Computed values

| formula | case | theory | remark | share of the named motion in the band [%] |
|---|---|---|---|---|
| α-cristobalite SiO2(101) with 2.4 OSiMe3 and 2.4 OH per nm² | band of the bend of OH bonded to Si (mixed with the rock of CH3 bonded to Si; Si-O stretch of OH bonded to Si; 2 modes per cell), 1.6 nm² cell | r²SCAN+rVV10 | one of several forms of this termination; less sure, as it couples to atoms that were held | 39 |
| bare beta-Si3N4 (0001) | band of the symmetric Si-N stretch of N bonded to Hf and two Si (mixed with the skeletal bend at Si bonded to Cl, Hf and three N; one mode per cell) at the reacting site after the step HfCl4 → HfCl3* + Cl*, 1.5 nm² supercell | r²SCAN+rVV10 | the product may have lower forms; less sure, as it couples to atoms that were held | 39 |
| otherwise H-terminated Si(110) | band of the rock of SiH2 bonded to Cl and Si (mixed with the motion of the slab's own bonds; Si-Cl stretch of Cl bonded to Si; one mode per cell) at the reacting site after the step SiH2Cl2(g) → SiH2Cl* + Cl* (at two bonded surface atoms (bare Si and bare Si)), 1.3 nm² supercell | r²SCAN+rVV10 | the product may have lower forms | 27 |